Computed values

compound; space group; theory; enthalpy of mixing ΔH_mix from the P63/mmc end members WH and MoH [meV per atom]
MoW2H3; Cmcm, orthorhombic; RPA@r²SCAN; 11.65